Relaxed structures from a DFT study of the reaction H* → H(g) (desorption of a radical) at a surface Ga atom on otherwise clean GaP(110)

They can include metastable forms and reference structures, such as a clean host or a free molecule. Learned potentials proposed many of the starting structures, and made any amorphous part.

A slab (Ga30H13P30, net moment 1 μB), relaxed in r2SCAN+rVV10 with the first 24 atoms held:
73
Lattice="11.5332 0 0 0 10.8736 0 0 0 22.5" pbc="T T F"
H 1.922 3.625 6
H 5.767 3.625 6
H 9.611 3.625 6
H 1.922 9.062 6
H 5.767 9.062 6
H 9.611 9.062 6
H 0 0.534 6.114
H 3.844 0.534 6.114
H 7.689 0.534 6.114
H 0 5.97 6.114
H 3.844 5.97 6.114
H 7.689 5.97 6.114
P 0 1.359 7.282
P 3.844 1.359 7.282
P 7.689 1.359 7.282
Ga 1.922 2.718 7.282
Ga 5.767 2.718 7.282
Ga 9.611 2.718 7.282
P 0 6.796 7.282
P 3.844 6.796 7.282
P 7.689 6.796 7.282
Ga 1.922 8.155 7.282
Ga 5.767 8.155 7.282
Ga 9.611 8.155 7.282
P 1.922 4.014 9.219
P 5.765 4.007 9.224
P 9.61 4.022 9.21
Ga 0.004 5.376 9.176
Ga 3.847 5.372 9.177
Ga 7.68 5.374 9.179
P 5.765 9.447 9.218
P 9.612 9.447 9.218
P 1.926 9.451 9.215
Ga 0.002 10.81 9.178
Ga 3.846 10.814 9.179
Ga 7.689 10.802 9.163
P 0.003 1.281 11.123
P 3.843 1.279 11.121
P 7.686 1.295 11.086
Ga 9.617 2.649 11.098
Ga 1.927 2.651 11.122
Ga 5.754 2.652 11.141
P 0.006 6.721 11.117
P 3.842 6.706 11.126
P 7.684 6.708 11.131
Ga 1.927 8.091 11.117
Ga 5.76 8.079 11.117
Ga 9.606 8.076 11.114
P 9.62 4.055 13.007
P 1.934 9.476 13.037
P 5.745 9.463 13.044
P 9.606 9.464 13.041
Ga 7.669 10.798 13.023
Ga 3.848 -0.001 13.132
P 1.929 4.012 13.059
P 5.769 3.966 13.074
Ga 0.025 5.397 13.098
Ga 3.867 5.369 13.111
Ga 7.651 5.371 13.12
Ga 0 10.818 13.1
Ga 9.732 2.332 14.534
Ga 1.927 7.721 14.544
Ga 9.605 7.701 14.546
Ga 1.936 2.263 14.595
Ga 5.763 7.706 14.558
P 7.626 1.439 14.814
Ga 5.564 2.696 15.089
P 0.003 6.584 15.149
P 0.01 1.116 15.18
P 3.829 1.126 15.182
P 3.839 6.577 15.156
P 7.687 6.576 15.165
H 5.722 3.614 16.325
